PET-OMat-S (machine-learned potential) run on Hf4Zr3IrSi8 (space group Pm) finished: V/N = 17 Å³/atom
DFT-PBEsol run on ordered AlP0.25Sb0.5As0.25 (space group I-4) finished: V/N = 25 Å³/atom